First-principles data

Formula; Symmetry; System; Theory; Electron work function [eV]
FeCo₄; -; film with its surfaces parallel to the (0001) planes, approx. thickness: 8 Å, orientation: {111} (parent cubic basis), substitution: Mn for outermost Co; rev-vdW-DF2+SOC; 3.98
Zr3Ti3Ge2Si; P-62m; (10-10) surface, 6.1 Å film; r2SCAN+SOC; 3.57
trigonal Ti₃Cu₄Al₂; #164; (112̄0)-oriented surface, slab thickness = 6.4 Å; r2SCAN meta-GGA; 4.27
CoSn; P63/mmc; (10-10) surface, 10.0 Å film; DFT-LDA; 4.35